{"formula": "hydrogenated amorphous silicon (a-Si:H) containing 10% hydrogen (H₁₂Si₁₀₈ supercell)", "case": "one HF molecule, at one cell's lowest site, centred 2.43 Å from the nearest atom of the undisturbed glass, closest contact H to H 1.60 Å", "xc": "rev-vdW-DF2 on r2SCAN+rVV10 geometries", "remark": "not checked against measurements; a learned potential made the glass; for the intact gas, which may also react with the glass", "ΔE_sol (free gas → dissolved state, negative if exothermic) [eV]": -0.39}
{"formula": "ScAl₃", "sg": "Pm-3m", "case": "B at a vacancy trap on the Sc sublattice, B next to 4 Al and 1 Sc, including the vacancy's formation, B taken from B2H6 with release of H2, removed Sc referred to the pure element", "xc": "r2SCAN+rVV10 on rescaled r2SCAN geometries", "remark": "not checked against measurements; a site further from the vacancy may bind it more", "energy of solution ΔE_sol (ZPE not included) [eV]": 4.13, "E_sol incl. r2SCAN ZPE [eV]": 3.78}
{"formula": "Ir", "sg": "Fm-3m", "case": "Ru on a lattice site (Ru_Ir)", "xc": "optB86b-vdW on r2SCAN geometries", "remark": "not checked against measurements", "heat of solution of Ru from bulk ruthenium [eV]": -0.18}
{"formula": "AlTi₂C", "sg": "P6₃/mmc", "case": "O at a vacancy trap on the Al sublattice, O next to 3 Ti, including the vacancy's formation, O taken from H2O with release of H2, removed Al referred to the pure element", "xc": "r2SCAN+rVV10 on rescaled r2SCAN geometries", "remark": "not checked against measurements", "energy of solution ΔE_sol (ZPE not included) [eV]": 0.94, "E_sol incl. r2SCAN ZPE [eV]": 0.71}
{"formula": "interstitially incorporated Ga in amorphous Si₃N₄", "case": "charge +3, Fermi level at mid-gap, mean over cells' lowest sites", "xc": "DFT (r2SCAN)", "remark": "not checked against measurements; a learned potential made the glass; the guest binds to a flaw of the glass in some cells", "heat of solution relative to bulk Ga [eV]": 3.14, "E_sol vs. isolated Ga atom [eV]": 0.30}
{"formula": "Si₃₂P₄O₇₄ model of phosphosilicate glass with one phosphorus atom per eight silicon atoms", "case": "one HCl molecule, at one cell's lowest site, centred 2.68 Å from the nearest atom of the undisturbed glass, closest contact H to O 1.59 Å", "xc": "r2SCAN on r2SCAN+rVV10 geometries", "remark": "not checked against measurements; the glass is a bond-switching model; for the intact gas, which may also react with the glass", "ΔE_sol (free gas → dissolved state, negative if exothermic) [eV]": -0.10}
{"formula": "hydrogenated amorphous silicon carbide (a-SiC:H, 42 at.% H, Si₄₀C₄₄H₆₀ cell)", "case": "one NH3 molecule, at one cell's lowest site, centred 2.8 Å from the nearest atom of the undisturbed glass, closest contact H to H 2.36 Å", "xc": "PBE0-D3(BJ) on r2SCAN+rVV10 geometries", "remark": "not checked against measurements; the glass is a bond-switching model", "ΔE_sol (free gas → dissolved state, negative if exothermic) [eV]": -0.48}
{"formula": "Ti2N", "sg": "P42/mnm", "case": "Ni on Ti's site", "xc": "PBEsol on r2SCAN geometries", "remark": "not checked against measurements", "heat of solution of nickel (references: bulk Ni and bulk Ti) [eV]": 2.56}
{"formula": "TiSi", "sg": "Pnma", "case": "F at a vacancy trap on the Ti sublattice, F next to 3 Ti and 3 Si, including the vacancy's formation, F taken from F2 gas, removed Ti referred to the pure element", "xc": "r2SCAN+rVV10 on rescaled r2SCAN geometries", "remark": "not checked against measurements", "energy of solution ΔE_sol (ZPE not included) [eV]": 1.42, "E_sol incl. r2SCAN ZPE [eV]": 1.43}
{"formula": "WN", "sg": "Pm-3m", "case": "Ti substitutional on W (Ti_W), rich limits set by the pure elements or spontaneous vacancies, ignoring other compounds", "xc": "RPBE on r2SCAN geometries", "remark": "not checked against measurements", "heat of solution of bulk titanium at the W-rich limit [eV]": -1.35, "heat of solution of bulk titanium at the N-rich limit [eV]": -1.82}
{"formula": "interstitially incorporated K in amorphous InGaZnO₄", "case": "charge +1, Fermi level at mid-gap, mean over cells' lowest sites", "xc": "DFT (r2SCAN)", "remark": "not checked against measurements; a learned potential made the glass", "heat of solution relative to bulk K [eV]": -2.64, "E_sol vs. isolated K atom [eV]": -3.49}
{"formula": "a-SiN:H ([H] = 20 at.%, cell composition Si₄₄N₆₂H₂₆)", "case": "one CO2 molecule, at one cell's lowest site, centred 1.85 Å from the nearest atom of the undisturbed glass, closest contact O to H 2.11 Å", "xc": "rev-vdW-DF2 on r2SCAN+rVV10 geometries", "remark": "not checked against measurements; the glass is a bond-switching model; for the intact gas, which may also react with the glass", "ΔE_sol (free gas → dissolved state, negative if exothermic) [eV]": 0.54}
{"formula": "AlOs", "sg": "Pm-3m", "case": "interstitial C atom (Cᵢ), most stable site, C next to 2 Al and 4 Os, C taken from CH4 with release of H2", "xc": "RPBE on rescaled r2SCAN geometries", "remark": "not checked against measurements", "energy of solution ΔE_sol (ZPE not included) [eV]": 2.99, "E_sol incl. r2SCAN ZPE [eV]": 2.46}
{"formula": "interstitial Al atom in a-SiOₓ (x = 1.5)", "case": "charge 0, mean over cells' lowest sites", "xc": "HSE06 on r2SCAN geometries", "remark": "not checked against measurements; the glass is a bond-switching model", "E_sol vs. isolated Al atom [eV]": -1.84}
{"formula": "TiSi2", "sg": "Fddd", "case": "Ru on Si's site", "xc": "optB86b-vdW on r2SCAN geometries", "remark": "not checked against measurements", "heat of solution of ruthenium (references: bulk Ru and bulk Si) [eV]": 1.33}
{"formula": "ZrN", "sg": "Fm-3m", "case": "Co substitutional on Zr (Co_Zr), rich limits set by the pure elements or spontaneous vacancies, ignoring other compounds", "xc": "PBEsol on r2SCAN geometries", "remark": "not checked against measurements", "heat of solution of bulk cobalt at the Zr-rich limit [eV]": 4.04, "heat of solution of bulk cobalt at the N-rich limit [eV]": 1.07}
{"formula": "amorphous silicon oxycarbide with 9% C and no H (modelled as Si42C10O64)", "case": "one NO molecule, at one cell's lowest site, centred 2.91 Å from the nearest atom of the undisturbed glass, closest contact N to O 2.97 Å", "xc": "rev-vdW-DF2 on r2SCAN+rVV10 geometries", "remark": "not checked against measurements; the glass is a bond-switching model; the search can miss sites where the gas takes an electron or reacts", "ΔE_sol (free gas → dissolved state, negative if exothermic) [eV]": -0.35}
{"formula": "TiB2", "sg": "P6/mmm", "case": "Ag on B's site, rich limits set by the pure elements or spontaneous vacancies, ignoring other compounds", "xc": "optB86b-vdW on r2SCAN geometries", "remark": "not checked against measurements; may not be converged with the cell's size", "heat of solution of bulk silver at the Ti-rich limit [eV]": 5.63, "heat of solution of bulk silver at the B-rich limit [eV]": 7.27}
{"formula": "AlNi", "sg": "Pm-3m", "case": "interstitial Br atom (Brᵢ), most stable site, Br next to 4 Ni and 4 Al, Br taken from Br2 gas", "xc": "r2SCAN+rVV10 on rescaled r2SCAN geometries", "remark": "not checked against measurements; the small cell strains the interstitial, raising its energy", "energy of solution ΔE_sol (ZPE not included) [eV]": 7.70, "E_sol incl. r2SCAN ZPE [eV]": 7.74}
{"formula": "additional Al atom in organosilicate glass (SiCOH) with a 25% fraction of CH₂ bridging groups", "case": "charge +3, Fermi level at mid-gap, mean over cells' lowest sites", "xc": "DD-PBE0 on r2SCAN geometries", "remark": "not checked against measurements; the glass is a bond-switching model", "E_sol vs. isolated Al atom [eV]": 1.51}
{"formula": "interstitial Ru in organosilicate glass (SiCOH), CH3/Si = 1/3", "case": "charge -1, Fermi level at mid-gap, mean over cells' lowest sites", "xc": "DD-PBE0 on r2SCAN geometries", "remark": "not checked against measurements; the glass is a bond-switching model", "E_sol vs. isolated Ru atom [eV]": 1.90}
{"formula": "an extra Co atom in amorphous SiOCN with 11% H", "case": "charge -1, Fermi level at mid-gap, mean over cells' lowest sites", "xc": "r2SCAN+rVV10 on r2SCAN geometries", "remark": "not checked against measurements; the glass is a bond-switching model", "heat of solution relative to bulk Co [eV]": 2.79, "E_sol vs. isolated Co atom [eV]": -2.10}
{"formula": "Co", "sg": "Fm-3m", "case": "bound vacancy–oxygen pair, ferromagnetic, O next to 5 Co, including the vacancy's formation, O taken from H2O with release of H2", "xc": "r2SCAN on rescaled RPBE geometries", "remark": "not checked against measurements; this functional tends to overestimate metals' moments", "energy of solution ΔE_sol (ZPE not included) [eV]": 2.85, "E_sol incl. RPBE ZPE [eV]": 2.62}
{"formula": "WSi₂", "sg": "I4/mmm", "case": "interstitial Ag atom (Agᵢ)", "xc": "optB86b-vdW on r2SCAN geometries", "remark": "not checked against measurements; may not be converged with the cell's size", "heat of solution of Ag from bulk silver [eV]": 6.73}
{"formula": "HfN", "sg": "Fm-3m", "case": "Al on Hf's site, rich limits set by the pure elements or spontaneous vacancies, ignoring other compounds", "xc": "optB86b-vdW on r2SCAN geometries", "remark": "not checked against measurements", "heat of solution of bulk aluminum at the Hf-rich limit [eV]": 1.79, "heat of solution of bulk aluminum at the N-rich limit [eV]": 0.13}
{"formula": "AlSc", "sg": "Pm-3m", "case": "Cl at a vacancy trap on the Sc sublattice, Cl next to 1 Al and 4 Sc, one Al atom moved from its own site to a site of Sc, including the vacancy's formation, Cl taken from HCl with release of H2, removed Sc referred to the pure element", "xc": "PBEsol on rescaled r2SCAN geometries", "remark": "not checked against measurements", "energy of solution ΔE_sol (ZPE not included) [eV]": 1.89, "E_sol incl. r2SCAN ZPE [eV]": 1.89}
{"formula": "non-crystalline sp² BN", "case": "one Xe atom, at one cell's lowest site, centred 3.22 Å from the nearest atom of the undisturbed glass, closest contact Xe to B 3.23 Å", "xc": "r2SCAN on r2SCAN+rVV10 geometries", "remark": "not checked against measurements; the glass is a bond-switching model", "ΔE_sol (free gas → dissolved state, negative if exothermic) [eV]": 0.01}
{"formula": "organosilicate glass (SiCOH) with CH2 as a quarter of its bridges (modelled as Si32C16O48H32)", "case": "one Ne atom, at one cell's lowest site, centred 2.53 Å from the nearest atom of the undisturbed glass, closest contact Ne to H 2.58 Å", "xc": "r2SCAN+rVV10", "remark": "not checked against measurements; the glass is a bond-switching model", "ΔE_sol (free gas → dissolved state, negative if exothermic) [eV]": -0.14, "ΔZPE of dissolution [eV]": 0.01}
{"formula": "interstitially incorporated Ru in amorphous TiSi", "case": "relaxed from the largest voids, mean over sites", "xc": "DFT (r2SCAN)", "remark": "not checked against measurements; a learned potential made the glass", "heat of solution relative to bulk Ru [eV]": -1.14}
{"formula": "a-HfO₂", "case": "one Kr atom, at one cell's lowest site, centred 2.45 Å from the nearest atom of the undisturbed glass, closest contact Kr to O 2.68 Å", "xc": "r2SCAN on r2SCAN+rVV10 geometries", "remark": "not checked against measurements; a learned potential made the glass", "ΔE_sol (free gas → dissolved state, negative if exothermic) [eV]": 1.71}
{"formula": "added Ga atom in a-SiCN:H (H content 21 at.%)", "case": "charge +2, Fermi level at mid-gap, mean over cells' lowest sites", "xc": "DD-PBE0 on r2SCAN geometries", "remark": "not checked against measurements; the glass is a bond-switching model; the guest binds to a flaw of the glass in some cells; the glass settled further in some cells", "E_sol vs. isolated Ga atom [eV]": -1.22}
{"formula": "an extra Na atom in organosilicate glass (SiCOH) with one methyl group to each Si", "case": "charge 0, mean over cells' lowest sites", "xc": "DD-PBE0 on r2SCAN geometries", "remark": "not checked against measurements; the glass is a bond-switching model", "E_sol vs. isolated Na atom [eV]": 0.19}